First-principles data

- AgHg2AlS4 (I-42m), (100) surface, 14.4 Å film: HSE06 hybrid DFT surface energy σ 0.34 J/m2